DFT results

Within r2SCAN meta-GGA, the germanium–vacancy complex (GeSi–VO) in α-quartz SiO2 (P3221) (charge +2) (remark: such values missed their lab check; an unsure alignment) is found to have an initial-state ΔBE(O 1s) vs. defect-free crystal (single atom at r = 2.3 Å from defect center) of 1.82 eV, an initial-state ΔBE(Si 2p) vs. defect-free crystal (single atom at r = 2.3 Å from defect center) of 2.35 eV, an initial-state ΔBE(O 1s) vs. defect-free crystal (single atom at r = 2.4 Å from defect center) of 1.90 eV, an initial-state ΔBE(O 1s) vs. defect-free crystal (single atom at r = 2.5 Å from defect center) of 1.88 eV, an initial-state ΔBE(O 1s) vs. defect-free crystal (single atom at r = 2.7 Å from defect center) of 3.06 eV and an initial-state ΔBE(O 1s) vs. defect-free crystal (single atom at r = 3.1 Å from defect center) of 2.84 eV.